DFT results

[DFT-PBEsol] Ag1 Al1 Au1 (space group R3m), (11-20) surface, film thickness 4.4 Å: average nearest-neighbour interatomic distance = 2.556 Å, film thickness measured between the outermost atomic centers = 3.008 Å, shortest interatomic distance = 2.502 Å
[PBE+D3(BJ)] S5 Se1 Sn2 Ta1 (space group Cm): calculated band-gap energy = 0.00 eV